DFT results

According to HISS, interstitial O near the SiO2/4H-SiC interfaces on both polar faces (4.9 Å into 4H-SiC from interface 2, C face (000-1) of 4H-SiC against SiO2, bonded to 1 C + 2 Si at charge +2 and to 3 Si at charge -2) (remark: one site in one model; one charge is only metastable; the same calculation in HSE06 missed its lab check) has a transition level above valence band of 4H-SiC (+2/+1) of -0.25 eV and a transition level above valence band of 4H-SiC (0/-1) of 3.90 eV.